Crystal, Symmetry, Case, expt., Method, Result
stannite Cu2HgSnSe4, "I-42m, tetragonal", uniaxial [001] strain of +3%, "unstrained Cu2HgSnSe4 (stannite, I-42m): band gap 0.17 eV (300 K, direct)", r2SCAN0, calculated smallest direct gap 1.114 eV
IrPt3Si4, Pm, "+2.4% biaxial strain in the (010) plane, other dimensions held", -, SCAN, density of states within about 0.2 eV of the Fermi level 0.241 states/eV per atom